Computed values

r2SCAN+rVV10 with HSE06 band edges predicts that tetragonal Cd₄TeSe₂S (I4̄2m) has a p-type pinning level above the valence band edge of -0.08 eV and an n-type doping limit below the CBM of -0.78 eV.

r2SCAN+rVV10 with HSE06 band edges predicts that monoclinic YScSe₃ (C2/m) has a p-type pinning level above the valence band edge of 0.34 eV and an n-type doping limit below the CBM of -0.59 eV.

r2SCAN with HSE06 band edges gives MgSO4 (Pnma) (remark: only lower bounds) a p-type pinning level above the valence band edge of 1.25 eV.

r2SCAN with HSE06 band edges gives rhombohedral BiAlO₃ (R3c) a p-type pinning level above the valence band edge of 0.90 eV and an n-type doping limit below the CBM of 1.16 eV.

r2SCAN+rVV10 with HSE06 band edges gives ZnInGeAs3 (Cm) a p-type pinning level above the valence band edge of -0.27 eV and an n-type doping limit below the CBM of -0.26 eV.

r2SCAN+rVV10 with HSE06 band edges predicts that cubic Ga₇AlSb₈ (F4̄3m) has a p-type pinning level above the valence band edge of -0.78 eV and an n-type doping limit below the CBM of -0.13 eV.

r2SCAN+rVV10 with HSE06 band edges gives LaSbS2Br2 (P21/c) (remark: only lower bounds) a p-type pinning level above the valence band edge of 0.50 eV and an n-type doping limit below the CBM of 0.70 eV.

r2SCAN with HSE06 band edges predicts that half-Heusler TiCoSb (F-43m) has a p-type pinning level above the valence band edge of -0.03 eV and an n-type doping limit below the CBM of -0.31 eV.

r2SCAN with HSE06 band edges gives ferroselite (iron diselenide) a p-type pinning level above the valence band edge of -0.07 eV and an n-type doping limit below the CBM of 0.32 eV.

r2SCAN+rVV10 with HSE06 band edges predicts that rhombohedral RhTe₆I₃ (R3̄c) has a p-type pinning level above the valence band edge of -0.02 eV.

r2SCAN+rVV10 with HSE06 band edges predicts that SnGeS3 (P21/c) has a p-type pinning level above the valence band edge of 0.25 eV and an n-type doping limit below the CBM of 0.92 eV.

r2SCAN with HSE06 band edges predicts that Be5Te3Se2 (I-4m2) has a p-type pinning level above the valence band edge of -0.84 eV and an n-type doping limit below the CBM of 0.55 eV.

r2SCAN with HSE06 band edges predicts that tetragonal dimagnesium titanate (Mg₂TiO₄) (P4₁22) (remark: only lower bounds) has a p-type pinning level above the valence band edge of 2.16 eV and an n-type doping limit below the CBM of 0.12 eV.

r2SCAN+rVV10 with HSE06 band edges predicts that orthorhombic CdZn₄Te₄S (Imm2) has a p-type pinning level above the valence band edge of -0.54 eV and an n-type doping limit below the CBM of 0.17 eV.

r2SCAN with HSE06 band edges predicts that rhombohedral lanthanum gallium oxide has a p-type pinning level above the valence band edge of 1.13 eV and an n-type doping limit below the CBM of 1.25 eV.

r2SCAN+rVV10 with HSE06 band edges predicts that monoclinic GeAsSe (C2/m) has a p-type pinning level above the valence band edge of -0.11 eV and an n-type doping limit below the CBM of -0.27 eV.